tetragonal Heusler Rh2FeSn; optB88-vdW; spin moment per Rh atom 0.39 μ_B; spin moment per Fe atom 3.12 μ_B